Within r2SCAN+U and HSE06, selenate jarosite KFe3(SeO4)2(OH)6 is found to have a frequency of the highest polar LO mode of 3594 cm⁻¹.

Within r2SCAN meta-GGA, copper aluminum selenide (CuAl5Se8) (space group C2) is found to have a frequency of the highest polar LO mode of 426 cm⁻¹.

Within r2SCAN and r2SCAN+rVV10, tungsten molybdenum telluride (W3MoTe8) (space group P-6m2) is found to have a frequency of the highest polar LO mode of 293 cm⁻¹.

Sr2HoSbO6 (space group P2_1/c) was studied in r2SCAN meta-GGA, where its frequency of the highest polar LO mode equals 719 cm⁻¹.